{"formula": "rutile SnO2", "sg": "P42/mnm", "case": "Fe_Sn defect, charge -1, spin 5/2, about D2h symmetry, nucleus: Sn with 6 O at 2.04 to 2.09 Å, 3.16 Å from the atom with the most spin, mean of 2 alike", "xc": "HSE06 hybrid DFT", "remark": "the isotropic part lacks core polarization", "isotropic component of the tin-119 hyperfine tensor [MHz]": -10.9, "axial hyperfine parameter b(¹¹⁹Sn) in A∥ = a + 2b [MHz]": -1.01}
{"formula": "monoclinic HfO2", "sg": "P21/c", "case": "Sn_Hf–N_i complex, charge +3, atom: N with 3 O at 1.39 to 1.43 Å, 1 Sn at 2.29 Å and 2 Hf at 2.81 to 2.85 Å, part of the defect", "xc": "PBEsol ΔSCF on r2SCAN geometries", "remark": "such values missed their lab check", "N 1s core-level shift with respect to N_O in the -1 charge state [eV]": 9.40}
{"formula": "the gas-phase reaction BMe2(NHEt) → BMe2 + NHEt", "xc": "a collision-limit estimate on ωB97M-V//PBE0-D3(BJ)", "remark": "not checked against measurements", "upper limit of log10 k∞ (k∞ in s⁻¹) at 200 °C": -40.7, "upper limit of log10 k∞ (k∞ in s⁻¹) at 300 °C": -30.1, "upper limit of log10 k∞ (k∞ in s⁻¹) at 400 °C": -22.7}
{"formula": "gas-phase dissociative electron attachment e⁻ + SiMe2F2 → SiMe2F⁻ + F", "xc": "PBE0-D3(BJ)//ωB97X-D3(BJ)", "remark": "not checked against measurements", "thermochemical threshold Eth(0 K) [eV]": 5.74}
{"formula": "ferroelectric o-phase (Pca21) Hf0.5Zr0.5O2 (001) layer between two grounded Pt (110) contacts", "case": "8 cation planes thick, ordered alloy, fcc Pt strained to fit the film, abrupt single-domain model, polarization counted from cubic fluorite, polarized from bottom to top, with one O vacancy in the outermost layer at the top interface, one per 79 Å², neutral cell, planes counted from the interface that the polarization points away from", "xc": "r2SCAN+rVV10", "remark": "not checked against measurements; the electrode is strained by up to 5.7%; an electrode reconstructed", "layer-resolved density of states at EF for cation layer 1 [per eV per cation]": 0.033, "layer-resolved density of states at EF for cation layer 2 [per eV per cation]": 0.0029, "layer-resolved density of states at EF for cation layer 3 [per eV per cation]": 0.00017, "layer-resolved density of states at EF for cation layer 4 [per eV per cation]": 1.3e-05, "layer-resolved density of states at EF for cation layer 5 [per eV per cation]": 2.1e-05, "layer-resolved density of states at EF for cation layer 6 [per eV per cation]": 0.00028}
{"formula": "amorphous indium zinc oxide with an atomic In:Zn ratio of 1:2", "case": "Zn atom (bonded to 4 O; 3.31 Å from the defect) at an O vacancy (charge 0; the missing O was bonded to 1 In and 3 Zn; nearest metals In at 1.9 Å, Zn at 2.0 Å, Zn at 2.5 Å, Zn at 2.6 Å and Zn at 3.3 Å)", "xc": "r2SCAN meta-GGA", "remark": "such values missed their lab check; a learned potential made the glass; the structure isn't a minimum in HSE06; includes a lasting rearrangement of the glass", "zinc-67 quadrupolar coupling C_Q [MHz]": -16.4, "asymmetry parameter η of the electric field gradient tensor": 0.39}
{"formula": "NiAl", "sg": "Pm-3m", "case": "Ag_Ni defect, chemical potentials bounded by the elemental phases or spontaneous vacancy formation, competing compounds not considered", "xc": "optB86b-vdW on r2SCAN geometries", "remark": "not checked against measurements", "Ag impurity formation energy in the Ni-rich limit, referenced to bulk Ag [eV]": 1.68, "Ag impurity formation energy in the Al-rich limit, referenced to bulk Ag [eV]": 0.62}
{"formula": "4H-SiC", "case": "Au_i defect, spin magnetic moments of 0 and 1 μB in charge states +1 and 0, respectively, metastable in charge state +1", "xc": "r2SCAN meta-GGA", "remark": "one charge is never the lowest (negative U); this method missed its lab check", "ε(+1/0) − Ev [eV]": 1.51, "Ec − ε(+1/0) [eV]": 1.10}